Calculated properties

pristine TiN(100), reaction Ru(tmm)(CO)3 → Ru(tmm)(CO)2* + CO* (Ru(tmm)(CO)3 = tricarbonyl(trimethylenemethane)ruthenium) at a full inhibitor layer of butanal (bound by butanal → C4H7O* + ½ H2; 5.6 per nm²), cell footprint 1.78 nm², gas pressure set to 10 Pa; transition-state theory on rev-vdW-DF2//r²SCAN+rVV10 (remark: not checked against measurements; a higher saddle may lie on the way; from a constrained structure, not a true saddle; the inhibitors move aside, over an unknown barrier; with estimated vibrations); log10(k_rev/s⁻¹) at 250 °C: -0.4
gas-phase reaction Ge(mmp)2 → Ge(mmp) + mmp, mmp: 1-methoxy-2-methyl-2-propoxo; a collision-limit estimate on PBE0-D3(BJ) (remark: not checked against measurements); log10 of the upper-bound first-order rate constant (s⁻¹) in the high-pressure limit at 200 °C: -20.2; log10 of the upper-bound first-order rate constant (s⁻¹) in the high-pressure limit at 300 °C: -12.9; log10 of the upper-bound first-order rate constant (s⁻¹) in the high-pressure limit at 400 °C: -7.7